formula; space group; method; energy of mixing from Y3Sc3RhSi2 and Y3Sc3RhPb2 in the P-62m structure [meV/atom]
Y₃Sc₃RhPbSi; P-6, no. 174; GGA-PBEsol; 4.091